gas-phase dissociative ionization e⁻ + SnHEt3 → SnEt3 + H⁺ + 2 e⁻
functional: r2SCAN-D4//ωB97X-D3(BJ)
remark: not checked against measurements
thermochemical threshold at 0 K: 16.67 eV